Calculated properties

compound & symmetry & case & functional & remark & relaxed interlayer spacing (layers 1 and 2 from the top) [Å] & relaxed interlayer spacing (layers 2 and 3 from the top) [Å] & relaxed interlayer spacing (layers 3 and 4 from the top) [Å] \\
\hline
hexagonal Ru & #194 & unsupported 1.17-nm-thick nanosheet with (10-10) faces, made, 10-layer slab, Ru-terminated on both sides with an as-cut outer interlayer spacing of 0.78 Å, ordered F adlayer on the top surface at 8.7 atoms/nm² & r2SCAN meta-GGA & magnetic here, unlike the bulk, perhaps spuriously & 0.881 & 1.470 & 0.782 \\
orthorhombic TiSi2 & #63 & unsupported 0.8-nm-thick nanosheet with (110) faces, made, atomic layers: 14, termination: Si on both faces, as-cut spacing to next Si layer: 0.40 Å & r2SCAN meta-GGA & - & 0.335 & 0.779 & 0.475 \\
Re & P63/mmc & free-standing 2.9 nm thick (0001) film, 13 atomic layers & r2SCAN meta-GGA & - & 2.087 & 2.317 & 2.171 \\
ScAl & Pm-3m & free-standing 3.1 nm thick (110) film, 13 atomic layers & r2SCAN meta-GGA & - & 2.405 & 2.439 & 2.367 \\